Simulation summary

the gas-phase protolysis NbH3Cp2 + N2H4 → NbH2(NH2NH)Cp2 + H2 / ωB97X-D3(BJ) / Nb-H distance (reacting bond in the first reactant): 1.74 Å / Nb-H Mayer bond order (reacting bond in the first reactant): 0.85 / Hirshfeld charge on the Nb in the first reactant: 0.41 e / H-N distance (reacting bond in the second reactant): 1.02 Å / H-N Mayer bond order (reacting bond in the second reactant): 0.99
gas-phase ligand exchange NbH3Cp2 + Zn(C2H5)2 → NbH2(C2H5)Cp2 + ZnH(C2H5) / ωB97X-D3(BJ) / Nb-H distance (reacting bond in the first reactant): 1.74 Å / Nb-H Mayer bond order (reacting bond in the first reactant): 0.85 / Hirshfeld charge on the Nb in the first reactant: 0.41 e / Zn-C distance (reacting bond in the second reactant): 1.96 Å / Zn-C Mayer bond order (reacting bond in the second reactant): 0.97 / Hirshfeld charge on the Zn in the second reactant: 0.48 e
gas-phase proton-transfer reaction NbH2Cl3 + H2 → NbH3Cl2 + HCl / ωB97X-D3(BJ) / Nb-H distance (new bond in the first product): 1.70 Å / Nb-H Mayer bond order (new bond in the first product): 0.94 / Hirshfeld charge on the Nb in the first product: 0.62 e / H-Cl distance (new bond in the second product): 1.28 Å / H-Cl Mayer bond order (new bond in the second product): 0.99